Computed values

According to r2SCAN, LaNi in Cmcm has a formation energy of -0.26 eV per atom. Experiment gives LaNi (Cmcm) a formation enthalpy of -49.6 kJ/mol (298 K, high temperature calorimetry). According to PBE, rhombohedral rubidium germanium bromide in R3m has a magnetic moment of 0.00 μB per atom. According to r²SCAN+U, Y2Cr3O12 in P1 has a volume of 18.2 Å³ per atom. At the r2SCAN level, ScNbCo4Be2 in P4/mmm shows a formation energy of -0.14 eV per atom. At the r2SCAN level, Ba2CuHgO4 in P4/mmm shows a density of 6.88 g/cm³, an energy above competing phases of -6 meV/atom and a cohesive energy of 4.30 eV/atom. According to r²SCAN+rVV10, magnesium indium sulfide (MgIn2S4) in P-3m1 has a theoretical band gap of 1.47 eV. According to PBE, Dy3Ga2 in P4/mbm (NSP calculation) has a density of 8.24 g/cm³ and a states at Fermi level of 0.89 per eV per atom. At the r2SCAN level, Li14N5 in R-3m (remark: the magnetic order is undecided) shows a largest atomic moment of 0.49 μB, a magnetisation of 0.06 T, a size of the spin polarisation at Fermi level of 45 % and a lead of parallel spins over the best other order of 0.0 meV per magnetic atom.